amorphous InGaZnO4 (cooled at 270 K/ps), O atom (bonded to 2 In and 1 Ga; 2.20 Å from the defect) at interstitial H (charge +1; as a hydroxyl; nearest metals Ga at 2.6 Å, Zn at 2.7 Å, In at 2.7 Å, In at 3.0 Å and In at 3.0 Å); DFT-r2SCAN (remark: such values missed their lab check; a learned potential made the glass; includes a lasting rearrangement of the glass); oxygen-17 quadrupolar coupling C_Q 4.71 MHz; asymmetry ηQ of the quadrupole coupling tensor 0.45